Computed values

crystal & space group & method & d ln μ/d ln V of the magnetic moment μ & bulk modulus under hydrostatic loading [GPa] \\
\hline
TiFeCoIn & F$\bar{4}$3m & DFT (r2SCAN) & 1.51 & 132 \\
Fe$_{2}$RuZnC & P4/mmm & DFT (r2SCAN) & 1.20 & 189 \\
Y$_{6}$C$_{3}$Te$_{2}$ & C2/m & DFT (r2SCAN) & 1.06 & 76.4 \\
La2NiScS5 & Cmc21 & DFT (r2SCAN) & 0.57 & 81.9 \\